Task: estimate the HSE06 result for oxygen vacancy in amorphous Ga–Zn–O (Ga:Zn = 1:1) (O coordination 2 Ga + 2 Zn, mean of 3 sites, Fermi level at EC, versus ½O2) (remark: a learned potential made the glass; not checked against measurements).
Answer: formation energy in charge state 0 4.00 eV

Task: estimate the HSE06 (relaxed in HSE06) result for low-density a-InGaZnO4 (5.24 g/cm³) with interstitial O (at a site where it rests at charge 0 as a peroxide ion, with O bonded to Ga at 1.93 Å, In at 2.14 Å, and O bonded to In at 2.24 Å, Zn at 2.31 Å, In at 2.31 Å, Fermi level at the conduction band minimum, against ½O2) (remark: a learned potential made the glass; not checked against measurements, and a related check on crystals missed; one site in one model).
Answer: formation energy in charge state 0 1.01 eV, formation energy in charge state -1 0.48 eV and formation energy in charge state -2 -0.59 eV

Task: estimate the rev-vdW-DF2 result for C atom adsorbed on the Rh(111) surface (remark: this method missed its lab check).
Answer: E_f (vs. CH4(g), H2(g)) 1.39 eV

Task: estimate the r2SCAN+rVV10//rev-vdW-DF2 result for CH3CC adspecies on the Si termination of TaSi2(10-12) (remark: the same calculation in rev-vdW-DF2 missed its lab check).
Answer: E_f (vs. CH4(g), H2(g)) 2.94 eV

Task: estimate the DD-PBE0 result for a peroxide center from intrinsic hole trapping (q = +2) in amorphous indium-gallium-zinc oxide with a metal atom ratio of 5:1:3 (on atoms within a few Å of an O site at the top of the valence band, originally bonded to Zn at 1.95 Å, Zn at 2.05 Å, In at 2.15 Å, In at 2.19 Å, Fermi level at the conduction band minimum, against the perfect film) (remark: a learned potential made the glass; not checked against measurements, and a related check on crystals missed; one site in one model).
Answer: formation energy in charge state +2 3.56 eV

Q: What does rev-vdW-DF2 give for the cyclo-CCH2CH(O)CHCHCH adsorption structure on Mo(110) (remark: this method missed its lab check)?
A: The formation energy w.r.t. H2O(g) + CH4(g) + H2(g) is 3.83 eV.

Task: estimate the HISS result for interstitial O in amorphous In-Ga-Zn oxide (In:Ga:Zn = 1:1:2) (at a site where it rests at charge 0 as a peroxide ion, with O bonded to Ga at 1.94 Å, Zn at 1.98 Å, Zn at 2.24 Å, and O bonded to Zn at 2.09 Å, Zn at 2.22 Å, Fermi level at the conduction band minimum, against ½O2) (remark: a learned potential made the glass; not checked against measurements, and a related check on crystals missed; one site in one model).
Answer: formation energy in charge state 0 0.79 eV and formation energy in charge state -2 -2.28 eV

Task: estimate the r2SCAN+rVV10//rev-vdW-DF2 result for CH3C(O)CHCHCHCH on the (0001) surface of ruthenium (remark: the same calculation in rev-vdW-DF2 missed its lab check).
Answer: formation energy w.r.t. CH4(g) + H2O(g) + H2(g) 4.66 eV

Task: estimate the rev-vdW-DF2 result for atomic H adsorbed on N-terminated ε-TaN(10-11) (remark: this method missed its lab check).
Answer: reaction energy of formation from gaseous H2 -0.96 eV

Q: What does optB88-vdW//rev-vdW-DF2 give for CH3C(O)CHC(O)O adsorbed on Cu(111) (remark: the same calculation in rev-vdW-DF2 missed its lab check)?
A: The formation energy w.r.t. CH4(g) + H2O(g) + H2(g) is 4.90 eV.

Task: estimate the r2SCAN+rVV10//rev-vdW-DF2 result for CH3CH2C(O)CHCCHC on the (211) surface of iridium (remark: the same calculation in rev-vdW-DF2 missed its lab check).
Answer: formation energy w.r.t. CH4(g) + H2O(g) + H2(g) 6.09 eV

Q: What does rev-vdW-DF2 give for BC adspecies on the Al termination of RuAl(100) (remark: this method missed its lab check)?
A: The formation energy w.r.t. BH3(g) + CH4(g) + H2(g) is 1.78 eV.

Q: What does RPBE//rev-vdW-DF2 give for Al(C2H5)(CH3) adspecies on the Al termination of Al3Ti(110) (remark: the same calculation in rev-vdW-DF2 missed its lab check; some starts fell apart, so it may be short-lived)?
A: The formation energy w.r.t. Al(s) + CH4(g) + H2(g) is 2.00 eV.

Task: estimate the r2SCAN result for a single N-for-O substitution in an amorphous oxide with cation composition In:Ga:Zn = 3:2:1 (Fermi level at Ec, reference states 1/2 N2 and 1/2 O2, first shell of the O site before defect formation: Ga 1.91 Å, In 2.17 Å, In 2.21 Å, Zn 2.24 Å) (remark: a learned potential made the glass; not checked against measurements, and a related check on crystals missed; a single hole may be bound too weakly; one site in one model).
Answer: formation energy in charge state 0 4.67 eV

Q: What does r2SCAN give for interstitial H2 in amorphous In-Ga-O (In:Ga = 1:2) (averaged over sites adjacent to voids, EF at the CBM, relative to H2 gas) (remark: a learned potential made the glass; not checked against measurements)?
A: The defect formation energy for undissociated H2 at charge 0 is 0.24 eV.

Task: estimate the HISS result for (N2)_i in a-Ga2O3 (adjacent to a void, where the charge 0 state is an N2 molecule with no metal bound to either N, Fermi energy at the conduction band edge, relative to gaseous N2) (remark: a learned potential made the glass; not checked against measurements; without dispersion; one site in one model).
Answer: formation energy in charge state 0 0.58 eV